alpha-NaVO$_{3}$ in C2/c
functional: r²SCAN+U
modulus of rigidity (G): 21 GPa
elastic modulus (E): 52 GPa

UCu$_{2}$Si$_{2}$ in I4/mmm
functional: r²SCAN
formation energy: -0.4 eV per atom

LiDySe$_{2}$ in R$\bar{3}$m
functional: HSE06
remark: 4f levels left out
calculated E$_{g}$: 2.3 eV

SrZn2O3 in Immm
functional: HSE06
calculated E$_{g}$: 3.0 eV

TaS$_{5}$ in P2$_{1}$/m
functional: r²SCAN+rVV10
modulus of rigidity (G): 18 GPa
elastic modulus (E): 46 GPa

SrHf$_{2}$N$_{3}$ in P$\bar{3}$m1, (10$\bar{1}$2) slab
functional: r²SCAN
E$_{surf}$: 1.2 J m⁻²

In$_{5}$AsP$_{4}$ in I$\bar{4}$
functional: HSE06
calculated direct gap E$_{g}$^dir: 1.21 eV
calculated fundamental gap including spin–orbit effects: 1.16 eV

Ru$_{3}$Ge$_{7}$ in Im$\bar{3}$m
functional: r²SCAN
mean atomic volume: 16 Å³ per atom

LiNi$_{5}$Ge$_{3}$ in P6$_{3}$/mcm
functional: r²SCAN
calculated E$_{g}$: 0.0 eV

SrLaTa$_{2}$O$_{3}$N$_{3}$ in Pc
functional: r²SCAN+rVV10
D$_{calc}$: 8.58 g/cm³
signed distance to the hull of all other phases (positive above): 1 meV atom⁻¹
cohesive energy per atom: 7.11 eV per atom

Zr$_{2}$TaC$_{2}$ in C2/m
functional: r²SCAN
mean atomic volume: 15 Å³ per atom

ZnMnSiO4 in R-3
functional: r²SCAN+U
formation energy: -2.4 eV per atom

Zn24V15O60(AsO4) in Cm
functional: HSE06
calculated fundamental gap including spin–orbit effects: 4.33 eV

YPd$_{8}$ in I4/mmm, (301) slab
functional: r²SCAN
adsorption energy of intact H$_{2}$S (r²SCAN): -0.79 eV

B20 PdGa
functional: LDA
D$_{calc}$: 10.36 g/cm³
signed distance to the hull of all other phases (positive above): -90 meV atom⁻¹
Fermi-level density of states: 0.26 per eV per atom

PrY$_{7}$Pd$_{40}$Sn$_{8}$ in I4/mmm
functional: r²SCAN
D$_{calc}$: 9.80 g/cm³
signed distance to the hull of all other phases (positive above): 24 meV atom⁻¹
Fermi-level density of states: 0.16 per eV per atom